{"formula": "the Σ17 (410)[001] symmetric tilt grain boundary in diamond-cubic Ge", "xc": "GGA-PBEsol", "remark": "not checked against measurements", "grain boundary energy [J/m²]": 0.483}
{"formula": "(-311) interface between twin-related β-Ga2O3 domains", "xc": "HSE", "remark": "not checked against measurements", "grain boundary energy [J/m²]": 0.985}
{"formula": "NiSi (121) twin boundary (MnP type)", "xc": "r²SCAN", "remark": "not checked against measurements", "grain boundary energy [J/m²]": 1.051, "excess volume per area [Å]": 0.01}
{"formula": "the Σ17 (334)[1-10] symmetric tilt grain boundary in rock-salt MgO", "xc": "HSE", "remark": "not checked against measurements", "grain boundary energy [J/m²]": 2.263}
{"formula": "asymmetric 12.7° tilt grain boundary about [110], (-6 6 7)/(-7 7 5) in bcc Mo", "xc": "GGA-PBEsol", "remark": "not checked against measurements", "grain boundary energy [J/m²]": 1.36}
{"formula": "Σ29 (730)[001] symmetric tilt grain boundary in rock-salt TiN", "xc": "GGA-PBEsol", "remark": "not checked against measurements", "grain boundary energy [J/m²]": 2.097}
{"formula": "Σ = 33 (225) symmetric tilt boundary about the [1-10] axis in fcc Ir", "xc": "GGA-PBEsol", "remark": "the same calculation in r2SCAN missed its lab check", "grain boundary energy [J/m²]": 1.388}
{"formula": "the asymmetric 70° grain boundary (1 0 1)/(-5 -1 -2) in Os2Al3-type Ru2Al3", "xc": "r²SCAN", "remark": "not checked against measurements", "grain boundary energy [J/m²]": 1.57}
{"formula": "the Σ15 (5-12)[11-2] symmetric tilt grain boundary in bcc Fe", "xc": "RPBE", "remark": "the same calculation in r2SCAN missed its lab check", "grain boundary energy [J/m²]": 1.581}
{"formula": "(21-34) twin boundary in hcp Os", "xc": "GGA-PBEsol", "remark": "the same calculation in r2SCAN missed its lab check", "grain boundary energy [J/m²]": 2.667}
{"formula": "the Σ9 (221)[1-10] symmetric tilt grain boundary in CsCl-type NiAl", "xc": "RPBE", "remark": "not checked against measurements; a lower structure may exist", "grain boundary energy [J/m²]": 0.981}
{"formula": "Σ37 (750)[001] symmetric tilt grain boundary in fcc Cu", "xc": "RPBE", "remark": "the same calculation in r2SCAN missed its lab check", "grain boundary energy [J/m²]": 0.637}